Calculated properties

Q: What does r2SCAN give for eta-Mo3Ni3C?
A: The log moment slope with log volume is 14.3 and the hydrostatic bulk modulus is 282 GPa.

Q: What does r2SCAN give for GdMg2Cu9 (space group P63/mmc, No. 194)?
A: The log moment slope with log volume is 0.03 and the hydrostatic bulk modulus is 111 GPa.

Task: estimate the r2SCAN result for Tm6Co2Ga (space group Immm, No. 71) (remark: 4f moments left out).
Answer: log moment slope with log volume 9.82 and hydrostatic bulk modulus 62.8 GPa

Q: What does r2SCAN give for SrNbNiAs2 (space group I-4m2, No. 119)?
A: The log moment slope with log volume is 7.63 and the hydrostatic bulk modulus is 72.8 GPa.

Task: estimate the r2SCAN result for Ca8In2Al (space group Immm).
Answer: log moment slope with log volume -1.71 and hydrostatic bulk modulus 27.5 GPa

Q: What does r2SCAN+U give for MnP2O6 (space group C2/c, No. 15)?
A: The log moment slope with log volume is 0.03 and the hydrostatic bulk modulus is 54.8 GPa.

Q: What does r2SCAN give for Sc5Ge2Se2 (space group Cmce, No. 64)?
A: The log moment slope with log volume is 1.98 and the hydrostatic bulk modulus is 81.2 GPa.

Q: What does r2SCAN give for DyMnSi (space group Pnma, No. 62) (remark: 4f moments left out)?
A: The log moment slope with log volume is 0.69 and the hydrostatic bulk modulus is 84.8 GPa.